Relaxed structures from a DFT study of SiH3 adsorbed on Si-terminated tetragonal WSi2(112) precovered with 16.9 F per nm²

They can include metastable forms and reference structures, such as a clean host or a free molecule. Learned potentials proposed many of the starting structures, and made any amorphous part.

A slab (F21H3Si61W24), relaxed in rev-vdW-DF2 with the first 48 atoms held:
109
Lattice="12.8777 0 0 -3.2607 9.6582 0 0 0 25" pbc="T T F"
Si 3.079 3.092 6
Si 9.518 3.092 6
Si -0.154 6.311 6
Si 6.285 6.311 6
Si 3.051 9.531 6
Si 9.49 9.531 6
Si 5.51 2.3 6.67
Si 11.949 2.3 6.67
Si 2.276 5.519 6.67
Si 8.715 5.519 6.67
Si -0.957 8.739 6.67
Si 5.482 8.739 6.67
W 1.479 1.485 7.322
W 7.918 1.485 7.322
W 4.685 4.705 7.322
W 11.124 4.705 7.322
W 1.451 7.924 7.322
W 7.89 7.924 7.322
Si 3.887 0.671 7.973
Si 10.326 0.671 7.973
Si 0.654 3.89 7.973
Si 7.093 3.89 7.973
Si 3.86 7.109 7.973
Si 10.299 7.109 7.973
Si 3.085 3.098 8.643
Si 9.524 3.098 8.643
Si -0.148 6.317 8.643
Si 6.29 6.317 8.643
Si 3.057 9.537 8.643
Si 9.496 9.537 8.643
W 5.493 2.283 9.294
W 11.932 2.283 9.294
W 2.26 5.503 9.294
W 8.699 5.503 9.294
W -0.973 8.722 9.294
W 5.465 8.722 9.294
Si 1.462 1.468 9.946
Si 7.901 1.468 9.946
Si 4.668 4.688 9.946
Si 11.107 4.688 9.946
Si 1.435 7.907 9.946
Si 7.874 7.907 9.946
Si 3.893 0.676 10.616
Si 10.332 0.676 10.616
Si 0.66 3.896 10.616
Si 7.099 3.896 10.616
Si 3.866 7.115 10.616
Si 10.304 7.115 10.616
W 3.043 3.087 11.228
W 9.5 3.071 11.243
W -0.153 6.3 11.248
W 6.275 6.288 11.236
W 3.032 9.515 11.237
W 9.467 9.518 11.236
Si -1.007 8.697 11.936
Si 5.424 2.279 11.992
Si 5.479 8.657 12.013
Si 11.873 2.244 12.059
Si 2.243 5.483 12.07
Si 8.676 5.456 12.056
Si 1.439 1.497 12.468
Si 4.682 4.699 12.471
Si 11.14 4.71 12.51
Si 1.489 7.94 12.537
Si 7.899 7.915 12.488
Si 7.901 1.459 12.567
W 3.816 0.661 13.154
W 10.329 0.654 13.249
W 0.676 3.92 13.25
W 7.088 3.878 13.218
W 10.366 7.154 13.187
W 3.926 7.134 13.253
Si 3.035 9.5 13.754
Si -0.593 5.901 14.316
Si 2.539 2.346 14.422
Si 8.971 2.55 14.428
Si 5.706 5.731 14.352
Si 9.016 8.917 14.358
Si -0.761 8.626 14.562
F 6.021 2.858 14.94
Si 8.181 5.18 15.033
F 9.519 6.158 15.036
F 7.162 6.658 15.022
F 0.466 7.288 15
Si 5.17 1.381 15.116
Si 11.609 1.687 15.093
F -0.374 3.084 15.075
F 10.037 3.688 15.081
F 3.468 3.921 15.147
Si 2.014 4.863 15.087
F 2.815 6.322 15.112
F 6.009 9.354 15.096
F 0.225 0.763 15.18
Si 4.801 8.264 15.469
F 8.377 2.008 15.838
F 5.358 5.205 15.846
F -1.014 5.526 15.832
F 8.608 8.483 15.868
F 2.147 2.064 15.972
F -1.11 8.858 16.118
F 3.674 8.983 16.386
F 11.187 1.627 16.619
F 1.583 4.803 16.613
F 8.078 4.839 16.576
F 5.535 7.551 16.697
Si 5.03 1.32 17.471
H 4.43 0.013 17.845
H 4.143 2.46 17.837
H 6.398 1.512 18.015

A slab (F21H3Si61W24), relaxed in rev-vdW-DF2 with the first 48 atoms held:
109
Lattice="12.8777 0 0 -3.2607 9.6582 0 0 0 25" pbc="T T F"
Si 3.079 3.092 6
Si 9.518 3.092 6
Si -0.154 6.311 6
Si 6.285 6.311 6
Si 3.051 9.531 6
Si 9.49 9.531 6
Si 5.51 2.3 6.67
Si 11.949 2.3 6.67
Si 2.276 5.519 6.67
Si 8.715 5.519 6.67
Si -0.957 8.739 6.67
Si 5.482 8.739 6.67
W 1.479 1.485 7.322
W 7.918 1.485 7.322
W 4.685 4.705 7.322
W 11.124 4.705 7.322
W 1.451 7.924 7.322
W 7.89 7.924 7.322
Si 3.887 0.671 7.973
Si 10.326 0.671 7.973
Si 0.654 3.89 7.973
Si 7.093 3.89 7.973
Si 3.86 7.109 7.973
Si 10.299 7.109 7.973
Si 3.085 3.098 8.643
Si 9.524 3.098 8.643
Si -0.148 6.317 8.643
Si 6.29 6.317 8.643
Si 3.057 9.537 8.643
Si 9.496 9.537 8.643
W 5.493 2.283 9.294
W 11.932 2.283 9.294
W 2.26 5.503 9.294
W 8.699 5.503 9.294
W -0.973 8.722 9.294
W 5.465 8.722 9.294
Si 1.462 1.468 9.946
Si 7.901 1.468 9.946
Si 4.668 4.688 9.946
Si 11.107 4.688 9.946
Si 1.435 7.907 9.946
Si 7.874 7.907 9.946
Si 3.893 0.676 10.616
Si 10.332 0.676 10.616
Si 0.66 3.896 10.616
Si 7.099 3.896 10.616
Si 3.866 7.115 10.616
Si 10.304 7.115 10.616
W 3.044 3.09 11.23
W 9.502 3.067 11.25
W 6.279 6.288 11.221
W 3.029 9.515 11.238
W 9.466 9.521 11.233
W -0.155 6.3 11.251
Si -1.008 8.699 11.935
Si 5.414 2.293 11.996
Si 5.482 8.644 12.015
Si 11.877 2.243 12.054
Si 2.252 5.479 12.072
Si 8.675 5.455 12.055
Si 7.873 1.438 12.529
Si 1.436 1.5 12.47
Si 4.705 4.726 12.5
Si 11.138 4.713 12.507
Si 1.488 7.937 12.538
Si 7.9 7.91 12.485
W 3.809 0.667 13.154
W 0.672 3.924 13.25
W 7.105 3.865 13.221
W 10.358 7.162 13.186
W 10.328 0.659 13.255
W 3.916 7.132 13.25
Si 3.025 9.482 13.763
Si -0.595 5.914 14.306
Si 2.535 2.353 14.424
Si 8.904 2.428 14.406
Si 5.815 5.783 14.366
Si 9.002 8.906 14.365
Si -0.768 8.636 14.561
F 7.032 6.85 14.811
F 6.008 2.864 14.94
F 9.461 6.219 15.037
F 0.458 7.292 15.002
Si 5.168 1.38 15.115
Si 11.617 1.666 15.095
F -0.454 3.114 15.065
F 3.477 3.941 15.142
Si 2.017 4.867 15.084
Si 8.422 4.927 15.06
F 2.813 6.327 15.106
F 6 9.356 15.103
F 0.225 0.799 15.223
F 9.851 3.84 15.223
Si 4.82 8.232 15.485
F 5.41 5.227 15.829
F -1.038 5.539 15.82
F 8.358 1.976 15.865
F 8.599 8.502 15.88
F 2.162 2.082 15.982
F -1.119 8.864 16.117
F 3.668 8.954 16.374
F 11.139 1.651 16.606
F 1.578 4.811 16.608
F 8.022 4.913 16.592
F 5.548 7.558 16.736
Si 5.036 1.306 17.469
H 4.429 0.001 17.839
H 4.161 2.45 17.848
H 6.408 1.483 18.01

A slab (F21Si60W24), relaxed in rev-vdW-DF2 with the first 48 atoms held:
105
Lattice="12.8777 0 0 -3.2607 9.6582 0 0 0 25" pbc="T T F"
Si 3.079 3.092 6
Si 9.518 3.092 6
Si -0.154 6.311 6
Si 6.285 6.311 6
Si 3.051 9.531 6
Si 9.49 9.531 6
Si 5.51 2.3 6.67
Si 11.949 2.3 6.67
Si 2.276 5.519 6.67
Si 8.715 5.519 6.67
Si -0.957 8.739 6.67
Si 5.482 8.739 6.67
W 1.479 1.485 7.322
W 7.918 1.485 7.322
W 4.685 4.705 7.322
W 11.124 4.705 7.322
W 1.451 7.924 7.322
W 7.89 7.924 7.322
Si 3.887 0.671 7.973
Si 10.326 0.671 7.973
Si 0.654 3.89 7.973
Si 7.093 3.89 7.973
Si 3.86 7.109 7.973
Si 10.299 7.109 7.973
Si 3.085 3.098 8.643
Si 9.524 3.098 8.643
Si -0.148 6.317 8.643
Si 6.29 6.317 8.643
Si 3.057 9.537 8.643
Si 9.496 9.537 8.643
W 5.493 2.283 9.294
W 11.932 2.283 9.294
W 2.26 5.503 9.294
W 8.699 5.503 9.294
W -0.973 8.722 9.294
W 5.465 8.722 9.294
Si 1.462 1.468 9.946
Si 7.901 1.468 9.946
Si 4.668 4.688 9.946
Si 11.107 4.688 9.946
Si 1.435 7.907 9.946
Si 7.874 7.907 9.946
Si 3.893 0.676 10.616
Si 10.332 0.676 10.616
Si 0.66 3.896 10.616
Si 7.099 3.896 10.616
Si 3.866 7.115 10.616
Si 10.304 7.115 10.616
W 3.045 3.087 11.226
W 9.501 3.071 11.241
W -0.151 6.301 11.243
W 6.273 6.293 11.232
W 3.034 9.508 11.209
W 9.469 9.52 11.232
Si -1.003 8.708 11.939
Si 5.428 2.282 11.995
Si 5.477 8.666 12.012
Si 11.877 2.246 12.059
Si 2.245 5.485 12.069
Si 8.675 5.456 12.06
Si 1.444 1.5 12.47
Si 4.683 4.71 12.479
Si 11.144 4.714 12.509
Si 1.497 7.945 12.533
Si 7.902 7.919 12.487
Si 7.886 1.444 12.598
W 3.834 0.651 13.148
W 10.336 0.653 13.246
W 0.681 3.923 13.25
W 7.081 3.89 13.222
W 3.918 7.152 13.246
W 10.369 7.157 13.184
Si 2.987 9.562 13.737
Si -0.593 5.899 14.324
Si 2.551 2.334 14.437
Si 8.978 2.566 14.427
Si 5.689 5.745 14.374
Si 9.022 8.922 14.362
Si -0.759 8.622 14.561
F 6.031 2.845 14.932
Si 8.159 5.198 15.045
F 9.508 6.162 15.025
F 0.462 7.275 14.998
Si 11.613 1.694 15.092
F -0.357 3.084 15.072
F 10.065 3.69 15.056
Si 2.022 4.87 15.098
F 2.806 6.341 15.102
F 7.146 6.677 15.05
F 6.044 9.35 15.084
F 0.231 0.76 15.171
F 3.47 3.953 15.18
Si 5.107 1.44 15.425
Si 4.757 8.347 15.44
F 8.405 2.021 15.839
F -1.028 5.521 15.833
F 5.361 5.216 15.866
F 8.616 8.485 15.869
F 2.127 2.085 15.983
F -1.101 8.861 16.114
F 3.703 9.22 16.318
F 11.199 1.632 16.617
F 1.561 4.833 16.613
F 8.088 4.846 16.585
F 5.389 7.576 16.686
